DFT results

W_6 cluster on the clean TiN(100) surface, lowest-energy isomer identified, without surface reaction by r2SCAN+rVV10 (remark: this method missed its lab check; a larger cell may hold a lower, longer shape; the program warned about an electronic state) -> energy cost of splitting off one atom as an isolated adatom 3.00 eV
Au_6 cluster on the clean GaAs(110) surface, lowest-energy isomer identified, without surface reaction by DFT-PBEsol (remark: the same calculation in r2SCAN+rVV10 missed its lab check; may include a change of the surface itself; a larger cell may hold a lower, longer shape; the flat form isn't level) -> energy cost of splitting off one atom as an isolated adatom 1.23 eV
supported Al_6 cluster on a graphene sheet, lowest-energy isomer identified, without surface reaction by rev-vdW-DF2 (remark: the same calculation in r2SCAN+rVV10 missed its lab check; a larger cell may hold a lower, longer shape; the program warned about an electronic state) -> energy cost of splitting off one atom as an isolated adatom 1.63 eV
cluster of 4 ruthenium atoms on an octahedrally coordinated (1T) SnS2 monolayer, lowest-energy isomer identified, without surface reaction by rev-vdW-DF2 (remark: the same calculation in r2SCAN+rVV10 missed its lab check; a much lower form may have been missed; rests on an intact structure that is metastable against reacting with the surface; the flat form isn't level) -> energy cost of splitting off one atom as an isolated adatom 2.25 eV, splitting energy into 2-atom + 2-atom adsorbed clusters 4.88 eV